First-principles data

Calculations on a (110)-oriented surface of tetragonal AlWTaTi (P4mm, #99) (film 9.2 angstroms in thickness) with PET-OMAD-S (machine-learned potential) yield a surface energy σ of 2.40 J m⁻². Calculations on the (100) surface of In3Sn (I4/mmm) (9.4 Å film) with PBEsol yield a surface energy σ of 0.51 J m⁻². With PBEsol, we obtain for the (001) surface of MoPd2 (Cmcm) (11.1 Å film) a surface energy σ of 2.10 J m⁻². Calculations on a (001)-oriented surface of orthorhombic Zn₂PdBa (Cmcm, #63) (film 3.8 angstroms in thickness) with PBEsol yield a surface energy σ of 0.77 J m⁻². With BEEF-vdW, we obtain for a (110)-oriented surface of tetragonal AuNiTi₂ (P4mm, #99) (film 8.9 angstroms in thickness) (remark: doubtful: it includes the strain energy of another functional's geometry) a surface energy σ of 1.60 J m⁻². Calculations on a (100)-oriented surface of monoclinic Mo₃Ta (C2/m, #12) (film 4.7 angstroms in thickness) with r²SCAN yield a surface energy σ of 3.57 J m⁻². With PET-OMat-S (machine-learned potential), we obtain for a (001)-oriented surface of tetragonal Ni₂ZrGe₃ (I4/mmm, #139) (film 11.9 angstroms in thickness) a surface energy σ of 1.01 J m⁻². Calculations on a (10-10)-oriented surface of rhombohedral TlRbI₂ (R-3m, #166) (film 8.7 angstroms in thickness) with optB86b-vdW (remark: doubtful: it includes the strain energy of another functional's geometry) yield a surface energy σ of 0.28 J m⁻².